Task: estimate the r²SCAN+rVV10//rev-vdW-DF2 result for HCHO_ads → CH₂_ads + O_ads on aluminum-terminated RuAl(100) (remark: the same calculation in rev-vdW-DF2 missed its lab check).
Answer: forward activation barrier from the adsorbed reactant 0.93 eV and apparent activation energy relative to the gas-phase reactant -0.91 eV

Task: estimate the optB88-vdW//rev-vdW-DF2 result for BH₃(ads) → BH₂(ads) + H(ads) on Mo(110) at a Cl precoverage of 8.9 nm⁻² (1.12 nm² of surface per periodic cell) (remark: the same calculation in rev-vdW-DF2 missed its lab check on clean surfaces' barriers; the layer rearranges into a higher form than its reference, and a lower one may exist).
Answer: forward activation barrier from the adsorbed reactant 0.35 eV and reverse activation energy relative to the separately adsorbed products 0.54 eV

Q: What does r²SCAN+rVV10//rev-vdW-DF2 give for the dissociation step MoO₂(NH₂)Br(ad) → MoO₂Br(ad) + NH₂(ad) on β-Mo₂N(001) with mixed Mo/N termination (remark: the same calculation in rev-vdW-DF2 missed its lab check)?
A: The forward activation barrier from the adsorbed reactant is 0.94 eV.

Task: estimate the optB88-vdW//rev-vdW-DF2 result for CH₃CCH₂* → CH₃CCH* + H* on Ni/Si-terminated NiSi(111) (remark: the same calculation in rev-vdW-DF2 missed its lab check).
Answer: forward activation barrier from the adsorbed reactant 1.43 eV

Q: What does r²SCAN+rVV10//rev-vdW-DF2 give for the reaction Ru(C2H5)Cp(CO)2* → Ru(cyclo[CCHCHCHCH])(C2H5)(CO)2* + H* on Ru(0001) precovered with 3.8 NH per nm² (1.59 nm² of surface per periodic cell) (remark: the same calculation in rev-vdW-DF2 missed its lab check on clean surfaces' barriers; the barrier may be too high, as the path starts above the reactants' lowest state)?
A: The forward activation barrier from the adsorbed reactant is 0.47 eV, the apparent activation energy relative to the gas-phase reactant is -2.29 eV and the ΔΔE_TS (covered − clean, each vs. gas phase) is 0.88 eV.

Q: What does r²SCAN+rVV10//rev-vdW-DF2 give for the elementary step *Si(CH₃)₂(OC(CF₃)(CHC(CF₃)(O))) → *Si(CH₃)(OC(CF₃)(CHC(CF₃)(O))) + *CH₃ over Ir(111) (remark: the same calculation in rev-vdW-DF2 missed its lab check)?
A: The forward activation barrier from the adsorbed reactant is 0.35 eV.

Task: estimate the optB88-vdW//rev-vdW-DF2 result for decomposition of adsorbed CNH₂ to adsorbed NH₂ and adsorbed atomic carbon on the W(110) surface (remark: the same calculation in rev-vdW-DF2 missed its lab check).
Answer: forward activation barrier from the adsorbed reactant 0.91 eV

Task: estimate the RPBE//rev-vdW-DF2 result for the reaction AlH2I* → AlH2* + I* on Al-terminated Al3Ti(110).
Answer: forward activation barrier from the adsorbed reactant 0.24 eV and apparent activation energy relative to the gas-phase reactant -1.26 eV

Task: estimate the rev-vdW-DF2 result for the reaction CHOH* → CH* + OH* on Si-terminated hexagonal MoSi2(10-11) (remark: this method missed its lab check).
Answer: forward activation barrier from the adsorbed reactant 0.36 eV

Task: estimate the optB88-vdW//rev-vdW-DF2 result for the dissociation of adsorbed SiHF₃ into adsorbed SiHF₂ and adsorbed F on the Ru/Si-terminated (110) surface of CsCl-type RuSi (remark: the same calculation in rev-vdW-DF2 missed its lab check; a pose with a barely broken bond is lower; the barrier may be too low, as DFT didn't follow the whole path; it probably has a faster way to split; DFT didn't follow the whole path).
Answer: forward activation barrier from the adsorbed reactant 0.99 eV

Q: What does RPBE//rev-vdW-DF2 give for the bond scission step SiClN(C(CH₃)(NCH₃))(CH₃)* → SiN(C(CH₃)(NCH₃))(CH₃)* + Cl* on the Si termination of NiSi₂(111)?
A: The forward activation barrier from the adsorbed reactant is 0.43 eV.

Q: What does r²SCAN+rVV10//rev-vdW-DF2 give for H₂O* → OH* + H* on Pt(111) (remark: the same calculation in rev-vdW-DF2 missed its lab check)?
A: The forward activation barrier from the adsorbed reactant is 0.90 eV and the apparent activation energy relative to the gas-phase reactant is 0.35 eV.